Computed values

r²SCAN+rVV10 run on YbSiBr6 in P-1 finished: E_f = -1.40 eV per atom
r²SCAN+rVV10 run on Sr3O2(SO4) in Ccce finished: E_f = -2.66 eV per atom